DFT results

RPA@r2SCAN run on monoclinic AgCuO2 [C2/m, #12] (remark: doubtful: it includes the strain energy of another functional's geometry) finished: relative energy vs. the Pmmm polymorph = -23.25 meV per atom